Q: What does r2SCAN give for Rb2Ra2O3 (C2/m, No. 12)?
A: The volume is 27.2 Å³/atom.

Task: estimate the r2SCAN+D3(BJ) result for BiTeF (P63mc, No. 186).
Answer: volume 26.9 Å³/atom

Task: estimate the PBEsol result for strontium carbonate (Ama2, No. 40).
Answer: lowest optical phonon at the zone centre (negative if imaginary) 55.06 cm⁻¹, mean electronic relative permittivity 2.711 and long-wavelength refractive index (mean over directions) 1.647
When SrCO3 (aragonite type, Pnma) is measured, the refractive index is 1.62 (average over the principal directions).

Task: estimate the PBEsol result for Sc2IrCu (Fm-3m, No. 225) (+0.8% (110) biaxial strain) (remark: without LO-TO splitting).
Answer: highest zone-center phonon 268 cm-1